| crystal | case | functional | remark | result |
|---|---|---|---|---|
| α-quartz SiO2(0001) slab terminated with 9.7 fluorine atoms per nm² | etch step (*O)2SiF2 + H(g) → (*O)SiHF2 + *O• (H• breaking the Si-O back bond, from the Si side), 1.44 nm² surface cell | transition-state theory on RPBE//r²SCAN+rVV10 | r2SCAN+rVV10 missed its lab check on barriers; a lower path may exist; semilocal DFT tends to lower or remove radicals' barriers | log10(r/s⁻¹) for barrier crossing per vacant site from the gas at 1 Torr and 25 °C -29.5; log10(r/s⁻¹) for barrier crossing per vacant site from the gas at 1 Torr and 250 °C -14.5; log10(r/s⁻¹) for barrier crossing per vacant site from the gas at 1 Torr and 600 °C -6.5 |
| Ge(110), with one H on each top Ge atom | etch step (*Ge)(*GeH)2Ge(CH3) + HCl(g) → (*Ge)(*GeH)GeCl(CH3) + *GeH2 (HCl breaking the Ge-Ge chain bond), 1.36 nm² cell | transition-state theory on rev-vdW-DF2//r²SCAN+rVV10 | r2SCAN+rVV10 missed its lab check on barriers; a lower path may exist | log10(r/s⁻¹) for barrier crossing per vacant site from the gas at 1 Torr and 25 °C -22.5; log10(r/s⁻¹) for barrier crossing per vacant site from the gas at 1 Torr and 250 °C -11.3; log10(r/s⁻¹) for barrier crossing per vacant site from the gas at 1 Torr and 600 °C -5.2; log10 of the forward rate constant (s⁻¹) at 25 °C, starting from the adsorbed reactant -15.9; log10 of the forward rate constant (s⁻¹) at 250 °C, starting from the adsorbed reactant -3.8 |